First-principles data

Q: What does PET-OMAD-S (machine-learned potential) give for Pb4Ge2TeSe5 (C2/m, #12)?
A: The E_form is -0.4 eV/atom.

Q: What does MACE-MPA-0 (machine-learned potential) give for Ge substituting for C in Ti2C (I41/amd) (1 in 8)?
A: The substitution energy is 3.1 eV.

Task: estimate the optB88-vdW result for a (101) film of MgTi2Ir2 (about 11 Å thick (on the ordered crystal's own axes), with Co for the outermost Ir).
Answer: work function 3.8 eV

Q: What does r2SCAN meta-GGA give for Al-site Ge (Ge_{Al}) in La5Pd2Al (Fmmm, #69) (1/4 substitution)?
A: The substitution energy is -1.2 eV.

Task: estimate the AM05 result for Ti-site Ir (Ir_{Ti}) in rutile titanium dioxide (P42/mnm, #136) (1/8 substitution).
Answer: total spin magnetic moment of the cell 0.912 Bohr magnetons and max. atomic spin moment m_s 0.515 Bohr magnetons

Q: What does r2SCAN meta-GGA give for Pd-site Ni (Ni_{Pd}) in HfPdSi (Pnma, #62) (Ni doping level: 12.5%)?
A: The a-axis lattice constant is 6.557 Å, the cell parameter along the b axis is 3.850 Å, the lattice constant c is 7.524 Å, the average nearest-neighbor distance at the 12-coordinate dopant site is 2.776 Å and the relative change in volume per atom is -1.196 %.

Task: estimate the HSE06 hybrid DFT result for a (10-10)-oriented W2Fe3P surface (P63/mmc, #194) (film thickness 12.3 Å).
Answer: work function 4.6 eV

Q: What does BEEF-vdW give for a neutral H interstitial in CaInCl3 (Cmcm) (30-atom cell, from the pure elements) (remark: doubtful: it includes the strain energy of another functional's geometry)?
A: The ΔE_f is 2.0 eV.

Task: estimate the r²SCAN+SOC result for a (101)-oriented BaCaPt surface (P4/nmm, #129) (film thickness 12.2 Å) (remark: doubtful).
Answer: DOS within ~0.2 eV of E_F 0.466 states/eV per atom

Q: What does DFT (PBEsol) give for YHfCoAs2 (P63mc, #186)?
A: The atomic volume is 18 Å³ per atom.

Q: What does r2SCAN meta-GGA give for a (100)-oriented NbWB surface (Cmcm, #63) (film thickness 9.7 Å)?
A: The surface energy per unit area is 4.1 J m⁻².

Task: estimate the r2SCAN meta-GGA result for a (100)-oriented SrPtAuAl5 surface (Imm2, #44) (film thickness 6.2 Å).
Answer: surface energy per unit area 1.2 J m⁻²

Q: What does PET-MAD-S 1.6 (machine-learned potential) give for MoIr5RhGa (Pmmm, #47)?
A: The E_form is -0.3 eV/atom.

Task: estimate the HSE06 hybrid DFT result for a neutral vacant Sc site (Va_{Sc}) in Sc2AsTe (P63/mmc, #194) (cell size N_atoms = 32) (remark: doubtful: the average over energy may be far from the value at the Fermi level itself, and can even change the other way).
Answer: DOS within ~0.4 eV of E_F 0.339 states/eV per atom

Q: What does LAK give for P-site C (C_{P}) (site 3 of 3) in InAl3P3As (Pmm2, #25) (1/12 substitution) (remark: doubtful: it includes the strain energy of another functional's geometry)?
A: The substitution energy is 3.2 eV.

Task: estimate the SevenNet-l3i5 (machine-learned potential) result for neutral H at an interstitial site (H_{i}) in Zr7TiN8 (P4/mmm, #123) (32-atom cell, chemical potentials of the pure elements).
Answer: ΔE_f 1.3 eV